Computed values

DFT-LDA predicts that ordered Co4Si0.5Ge0.5 in #83 (remark: doubtful: it includes the strain energy of another functional's geometry) has an E_f of -0.2 eV/atom.

r2SCAN meta-GGA gives Cu5FePt2 in #139 (remark: not the ground state) an E_f of -0.1 eV/atom.